First-principles data

When V$_{7}$Sn (space group I4/mmm) is calculated with MACE-MPA-0 (machine-learned potential), the incompressibility is 163 GPa.

When Ti3Cr2N4 (space group C2/m) (at 4 GPa) is calculated with DFT-r2SCAN, the mean atomic volume is 9.6 Å³ per atom.